Simulation summary

GGA-PBEsol predicts that CaZn2Ag2 (I4/mmm) (remark: without LO-TO splitting) has a highest zone-center phonon frequency of 217 cm-1.
LDA+U gives AgCuAl2O4 (P-6m2) (-3.6% biaxial strain in the (0001) plane, other dimensions held) (remark: without LO-TO splitting) a highest zone-center phonon frequency of 893 cm-1.
rVV10 predicts that Cd3GeI8 (R-3m) ((0001) in-plane biaxial strain of +1%, no out-of-plane cell relaxation) (remark: without LO-TO splitting) has a highest zone-center phonon frequency of 140 cm-1.
r²SCAN gives NbSi5C4Ge2 (P3m1) (remark: without LO-TO splitting) a highest zone-center phonon frequency of 837 cm-1.
SG4 gives Be2MgSeS2 (Cc) (+2.4% uniaxial strain parallel to [001]) (remark: without LO-TO splitting) a highest zone-center phonon frequency of 562 cm-1.
PET-OMAD-S (machine-learned potential) gives Zn3CdSe3Te (Pmm2) (remark: without LO-TO splitting) a highest zone-center phonon frequency of 218 cm-1.
GGA-PBEsol gives GaSnCu2P4 (I-4) (remark: without LO-TO splitting) a highest zone-center phonon frequency of 339 cm-1.
GGA-PBEsol predicts that PbCuSr2Te4 (P2/m) (remark: without LO-TO splitting) has a highest zone-center phonon frequency of 161 cm-1.
HISS predicts that IrCo7 (Fm-3m) (on the lattice of IrRh7) (remark: doubtful: the run may have ended in a false, metastable or unconverged electronic or spin state; without LO-TO splitting) has a highest zone-center phonon frequency of 274 cm-1.
r²SCAN predicts that CoV3Hf2 (R-3m) (+2% [11-20] uniaxial strain, lateral dimensions fixed) (remark: without LO-TO splitting) has a highest zone-center phonon frequency of 318 cm-1.
MACE-MPA-0 (machine-learned potential) predicts that GaAgPtPd (I4/mmm) (remark: without LO-TO splitting) has a highest zone-center phonon frequency of 191 cm-1.
r2SCAN+rVV10 gives TiSn2SiO6 (R3) (remark: without LO-TO splitting) a highest zone-center phonon frequency of 741 cm-1.
r²SCAN predicts that Ca3AlO4F (I4/mcm) (remark: without LO-TO splitting) has a highest zone-center phonon frequency of 795 cm-1.
SevenNet-0 (machine-learned potential) predicts that Al3InAsSb3 (Cm) (ε_biax = +1% in the (001) plane) (remark: without LO-TO splitting) has a highest zone-center phonon frequency of 291 cm-1.
HSE predicts that PdTe5 (P2/m) (remark: without LO-TO splitting) has a highest zone-center phonon frequency of 189 cm-1.
r2SCAN+D3(BJ) gives PNO2F6 (Cmmm) (remark: without LO-TO splitting) a highest zone-center phonon frequency of 2453 cm-1.
GGA-PBEsol predicts that AuMoNb2 (Fm-3m) (remark: without LO-TO splitting) has a highest zone-center phonon frequency of 201 cm-1.
Stillinger-Weber (force field) predicts that CdZnSeTe (I212121) (at 2 GPa) (remark: without LO-TO splitting) has a highest zone-center phonon frequency of 310 cm-1.
GGA-PBEsol gives LaY2NC2 (P-3m1) (remark: without LO-TO splitting) a highest zone-center phonon frequency of 460 cm-1.
MEAM (force field) predicts that CoCr3 (Pmmm) (remark: without LO-TO splitting) has a highest zone-center phonon frequency of 245 cm-1.
GGA-PBEsol gives PdInAu (R-3m) (remark: without LO-TO splitting) a highest zone-center phonon frequency of 179 cm-1.
SevenNet-l3i5+D3(BJ) (machine-learned potential) predicts that AgNa2F3 (Immm) (remark: without LO-TO splitting) has a highest zone-center phonon frequency of 281 cm-1.
CHGNet 0.3.0 (machine-learned potential) gives TaFeF6 (Fm-3m) (-2% uniaxial strain parallel to [001]) (remark: without LO-TO splitting) a highest zone-center phonon frequency of 478 cm-1.
SevenNet-0 (machine-learned potential) gives AlMgSr2 (P4mm) (remark: without LO-TO splitting) a highest zone-center phonon frequency of 198 cm-1.
rVV10 gives Pt2ZrS5Se (P3m1) (remark: without LO-TO splitting) a highest zone-center phonon frequency of 319 cm-1.
GGA-PBEsol gives GaAuS2 (I-42d) (remark: without LO-TO splitting) a highest zone-center phonon frequency of 357 cm-1.
r²SCAN predicts that Sr3GaPO3 (P63/mmc) (remark: without LO-TO splitting) has a highest zone-center phonon frequency of 813 cm-1.
GGA-PBEsol gives InAgTe2O8 (C2/m) ((001) in-plane biaxial strain of +3%, no out-of-plane cell relaxation) (remark: without LO-TO splitting) a highest zone-center phonon frequency of 778 cm-1.
GGA-PBEsol predicts that AlNaS2 (I-4m2) (remark: without LO-TO splitting) has a highest zone-center phonon frequency of 507 cm-1.
PET-OMat-S (machine-learned potential) predicts that AgNb2 (I4/mcm) (remark: without LO-TO splitting) has a highest zone-center phonon frequency of 261 cm-1.
PET-OMAD-S (machine-learned potential) gives Al4NP2Bi (Pmm2) (on the lattice of Ga4NP2Bi) (remark: without LO-TO splitting) a highest zone-center phonon frequency of 470 cm-1.
GGA-PBEsol gives Ga4Cu2Sc (R-3m) (remark: without LO-TO splitting) a highest zone-center phonon frequency of 267 cm-1.